[DFT-r2SCAN] La3Pd3Al8 in #12: ΔH_f = -0.7 eV atom⁻¹
[DFT-r2SCAN] ThRh2Cd in #123: d_NN(Rh–Cd) = 2.93 angstrom, d_NN(Th–Rh) = 2.93 angstrom
[r2SCAN+rVV10] LaMg5Sb4 in #164 (remark: metallic, and in good metals electrons carry most of the heat): ratio of bulk to shear moduli (K/G) = 2.42, longitudinal acoustic velocity = 4.12 km/s, S-wave velocity V_S = 2.13 km/s, mean sound speed = 2.38 km/s, Debye temp. = 235 K, amorphous limit of the lattice thermal conductivity = 0.51 W/m·K
[DFT-HSE06] MgVF6 in #5: calculated min. direct gap = 3.23 eV
[r2SCAN+rVV10] BaZnAl in #63: density of states at the Fermi energy = 0.50 per eV per atom
[DFT-r2SCAN] YFe3Co2 in #191: logarithmic derivative of the magnetic moment with respect to volume = 0.53, bulk modulus B = 137 GPa
[DFT-r2SCAN] LaCuSiN in #129: average volume per atom = 16 Å³ per atom
[DFT-r2SCAN] Zr2PdGe2 in #127: ε_1 at 633 nm = 5.4, ε_2 at 633 nm = 17